Simulation summary

[Boltzmann equation in r2SCAN+U] Ba3CdCo2O6 in C2, temperature: 500, grain: 50: average phonon linewidth-to-frequency ratio at 500 K from the Boltzmann transport equation with r2SCAN+U = 7.50 %, off-diagonal share of the phonon thermal conductivity at 500 K in an r2SCAN+U BTE calculation = 34.00 %